Calculations on the reaction O-SiHMe(OEt)* + H2O → O-SiHMe(OH)* + EtOH (co-reactant's ligand exchange; following O-H* + SiHMe(OEt)2 → O-SiHMe(OEt)* + EtOH; the grafted Si is bonded to one O of the surface) on SiO2(101) (α-cristobalite, 4.9 single silanols/nm²) (lateral cell size 1.63 nm²) with transition-state theory on HSE06-D3(BJ)//r2SCAN+rVV10 with a CCSD(T) cluster correction (remark: r2SCAN+rVV10 missed its lab check on barriers; a higher saddle may lie on the way) yield a log10 of the barrier-crossing rate in s⁻¹ per vacant site from the gas phase at 100 °C and 1 Torr of -8.3, a log10 of the barrier-crossing rate in s⁻¹ per vacant site from the gas phase at 200 °C and 1 Torr of -6.5, a log10 of the barrier-crossing rate in s⁻¹ per vacant site from the gas phase at 300 °C and 1 Torr of -5.3, a log10 of the barrier-crossing rate in s⁻¹ per vacant site from the gas phase at 400 °C and 1 Torr of -4.5, a lg(k/s⁻¹) for passage over the barrier from the adsorbed state at 100 °C of -6.3 and a lg(k/s⁻¹) for passage over the barrier from the adsorbed state at 200 °C of -2.6.